{"formula": "amorphous InGaZnO4", "case": "Ga atom (bonded to 4 O; 3.91 Å from the defect) (the higher in coupling of 2 such) at an O vacancy (charge 0; the missing O was bonded to 2 Ga and 1 Zn; nearest metals Ga at 1.6 Å, Ga at 1.6 Å, Zn at 2.0 Å, Zn at 3.8 Å and In at 3.8 Å)", "xc": "LAK on r²SCAN geometries", "remark": "such values missed their lab check; a learned potential made the glass", "quadrupole interaction constant C_Q of the ⁷¹Ga nucleus [MHz]": 11.5}